{"compound": "HoOF", "space_group": "R-3m", "system": "(0001) surface, 6.3 Å film", "method": "PBEsol+U", "net magnetization [μ_B/atom]": 1.3}
{"compound": "Au2 Cs3 K1 P2", "space_group": "Pm, monoclinic", "method": "DSH", "computed max. energy gap near E_F [eV]": 1.806, "computed energy gap between occupied and unoccupied states [eV]": 1.806}